Calculated properties

r2SCAN run on InGaS2 (space group I4/mcm) finished: volume = 23.5 Å³ per atom